optB88-vdW//rev-vdW-DF2 run on reaction Sc(N(CH3)2)3* → Sc(N(CH3)2)2* + N(CH3)2* on Al/Sc-terminated Al3Sc(111) precovered with 3.4 N(CH3)2 per nm², supercell area of 2.03 nm² (remark: the same calculation in rev-vdW-DF2 missed its lab check on clean surfaces' barriers; the layer rearranges into a higher form than its reference, and a lower one may exist; an adsorbed state may be short-lived) finished: barrier height from the adsorbed reactant to the transition state = 1.04 eV
DD-PBE0 on HSE06 geometries run on monoclinic HfO2, nearest-neighbor Nb_Hf–Vac_O pair, charge +2, spin 1/2, on the O site with 3 Hf at a mean 2.08 Å, about C1 symmetry, nucleus: Hf with 7 O at 2.04 to 2.27 Å, 3.42 Å from the atom with the most spin finished: atomic spin population (Voronoi partitioning) = 0.004 electrons
r2SCAN-D4//ωB97X-D3(BJ) run on isolated-molecule (gas-phase) reaction Al(CH3CH(CH3)O)(CH3)Cl + HCl → Al(CH3CH(CH3)O)Cl2 + CH4 finished: ΔrH(298 K) = -147.9 kJ mol⁻¹
r2SCAN+rVV10 run on vacancy-compensated Er-doped Hf0.5Zr0.5O2 in the antipolar Pbca structure, 6.25% Er on cation sites, 1.56% V_O on O sites, in-plane lattice fixed to the polar phase's (001) plane at 0% biaxial strain, most stable orientation of this phase, one Hf15Zr15Er2O63 special quasirandom structure (remark: not checked against measurements) finished: smallest of the three pseudocubic lattice parameters = 5.054 Å, bpc (apc ≤ bpc ≤ cpc) = 5.079 Å, longest pseudocubic lattice parameter = 5.261 Å